{"formula": "Pd2Si (palladium silicide)", "sg": "#225", "case": "silver on the palladium site, 1 of 16 replaced", "xc": "DFT-r2SCAN", "energy of substitution [eV]": 1.65}
{"formula": "Sc4AlInN6 (scandium aluminum indium nitride)", "sg": "#5", "case": "carbon on the nitrogen site (site 1 of 3), 1 of 24 replaced", "xc": "DFT-PBE", "lattice parameter a [angstrom]": 5.520, "b [angstrom]": 9.557, "cell length c [angstrom]": 5.476, "average distance from the dopant site to its 6 nearest neighbors [angstrom]": 2.248, "per-atom volume change ΔV/V0 [%]": 0.514}